DFT results

Within DFT (PBEsol), Pb2GeSn [Pmm2] is found to have a lattice constant a of 4.510 Å, a lattice constant b of 4.602 Å, a lattice constant c of 6.629 Å, a density of 7.311 g/cm³, a mean distance to the nearest neighbour of 2.760 Å and a mean distance from Pb to its 4 nearest neighbours of 2.880 Å.